Calculated properties

Crystal  Space group  System  Theory  Specific surface energy [J/m2]
SrGeSe$_{2}$  Pmc2$_{1}$  (111) surface  r2SCAN+rVV10  0.51
BaAu$_{2}$S$_{2}$  I4$_{1}$/amd  (103) surface, another cut  r2SCAN+rVV10  0.63